{"compound": "6-atom tungsten nucleus on the surface of monolayer WS₂", "system": "most stable isomer lying flat on the surface", "method": "r2SCAN+rVV10", "min. d(W–W), intracluster [Å]": 2.25, "shortest distance to a surface S atom [Å]": 2.38, "cluster charge by Bader (QTAIM) partitioning [e]": 1.49, "sum of the Hirshfeld spin moments of the cluster atoms [Bohr magnetons]": 0.4, "E_adh (vs. isolated cluster at its as-adsorbed geometry, positive if bound) [eV]": 5.43}
{"compound": "Si2N2O", "space_group": "Cmc21", "system": "Ti on Si's site, charge -2, spin 1, about C1 symmetry, nucleus: Si with 3 N at 1.64 to 1.75 Å and 1 O at 1.65 Å, 3.13 Å from the atom with the most spin", "method": "DD-PBE0 on HSE06 geometries", "remark": "this charge is never the stable one; the ground state is unsure", "net unpaired spin inside the atomic Voronoi polyhedron [electrons]": 0.015}